Task: estimate the harmonic transition-state theory on RPBE//rev-vdW-DF2 result for the reaction Ru(acac)2(CO)* → Ru(acac)(CO)* + acac* on Ru(10-15) (acac: acetylacetonate) (remark: the barrier may be too low, as DFT didn't follow the whole path).
Answer: log10 of the forward rate constant in s⁻¹ at 200 °C 10.4, log10 of the forward rate constant in s⁻¹ at 300 °C 10.8, log10 of the forward rate constant in s⁻¹ at 400 °C 11.0 and log10 of the site-normalized backward rate constant in s⁻¹ at unit coverages, 300 °C 1.7

Task: estimate the harmonic transition-state theory on r²SCAN+rVV10//rev-vdW-DF2 result for the reaction CHCHCCH* + O* → CHCCHC* + OH* on the Rh(100) surface (remark: the same calculation in rev-vdW-DF2 missed its lab check on barriers).
Answer: log10 k_fwd (s⁻¹ per site, unit coverages) at 200 °C 0.2, log10 k_fwd (s⁻¹ per site, unit coverages) at 300 °C 2.4, log10 k_fwd (s⁻¹ per site, unit coverages) at 400 °C 3.9 and log10 of the site-normalized backward rate constant in s⁻¹ at unit coverages, 300 °C 2.8